compound; case; theory; remark; nuclear quadrupole coupling constant of ⁴⁵Sc [MHz]
monoclinic HfO2; substitutional C impurity at the O site neighboring a substitutional Sc impurity at the Hf site, charge +1, spin 1, on the O site with 3 Hf at a mean 2.08 Å, about C1 symmetry, nucleus: Sc with 6 O at 2.06 to 2.19 Å and 1 C at 2.31 Å, part of the defect, 2.31 Å from the atom with the most spin; DD-PBE0 on HSE06 geometries; "not checked against measurements; the ground state is unsure"; 16.2